Simulation summary

- L21 MnAu2Al, (110) facet, 6.8 Å thick film: LDA magnetic moment per atom 1.04 μ_B/atom
- Fe2Co2Ni intermetallic (Imm2, #44): PBE magnetic moment per atom 1.80 μ_B/atom
- LiFeVO4 (Cmcm): PBEsol magnetic moment per atom 0.57 μ_B/atom
- BaMnAu2 intermetallic (P4/mmm, #123), (110) facet, 9.7 Å thick film: PBEsol magnetic moment per atom 1.13 μ_B/atom
- Mn3FeTe4 (manganese iron telluride) (P-3m1, #164), (10-10) facet, 3.5 Å thick film: optB88-vdW magnetic moment per atom 1.73 μ_B/atom
- TiVO4 (titanium vanadium oxide) (Cmmm, #65), (100) facet, 6.5 Å thick film: PW91 magnetic moment per atom 0.17 μ_B/atom
- Cr3S4 (chromium sulfide) (C2/m, #12), (001) facet, 5.2 Å thick film: PBE (remark: not the ground state) magnetic moment per atom 0.17 μ_B/atom
- Co2Cu3 intermetallic (Immm, #71): PBEsol magnetic moment per atom 0.67 μ_B/atom
- manganese diselenide (Pa-3, #205): r2SCAN (remark: not the ground state) magnetic moment per atom 0.99 μ_B/atom [experiment: MnSe2 (P-3m1): saturation moment per atom 1.3 μB (monolayer, film, approximate, MBE-grown on GaSe-seeded GaAs)]
- L12 FeNi3: r2SCAN magnetic moment per atom 1.32 μ_B/atom [experiment: saturation moment per atom 1.2 μB (Cu3Au type, 0 K, ordered state)]
- RhCu (P-6m2): r2SCAN (remark: doubtful) magnetic moment per atom 0.32 μ_B/atom
- vanadium digermanide (P6_222, #180), (0001) facet, 8.8 Å thick film: LDA magnetic moment per atom 0.20 μ_B/atom
- L12 Fe3Pt (Pm-3m, #221), (111) facet, 4.3 Å thick film: PBEsol magnetic moment per atom 2.34 μ_B/atom
- Fe3Co intermetallic (Cmmm, #65), (010) facet, 4.0 Å thick film: LDA magnetic moment per atom 2.38 μ_B/atom
- VCo2Al (Fm-3m): WC magnetic moment per atom 0.50 μ_B/atom [experiment: saturation moment per atom 0.412 μB (L2_1/B2, partial B2 disorder)]
- rutile vanadium dioxide, (100) facet, 6.8 Å thick film: PBEsol magnetic moment per atom 0.33 μ_B/atom
- FeNbO2Se2 (P2/m), sheet, 2 layers: LDA magnetic moment per atom 0.50 μ_B/atom
- cobalt, film, in (111) orientation,, ≈8 Å thick, Co → Rh substitution at the outermost Co sites: LDA magnetic moment per atom 1.07 μ_B/atom
- Fe3CoB2 (Fmm2): r2SCAN magnetic moment per atom 1.38 μ_B/atom
- CoCuAl intermetallic (F-43m, #216), (110) facet, 3.9 Å thick film: PBEsol magnetic moment per atom 0.35 μ_B/atom
- CoCu2 intermetallic (I4/mmm, #139): PBEsol magnetic moment per atom 0.52 μ_B/atom
- TiTaO4 (Cmmm): optB88-vdW magnetic moment per atom 0.10 μ_B/atom
- TiNiAl2 intermetallic (I4/mmm, #139): LDA magnetic moment per atom 0.00 μ_B/atom
- D019 Fe3Ga, (0001) facet, 8.2 Å thick film: r2SCAN magnetic moment per atom 1.88 μ_B/atom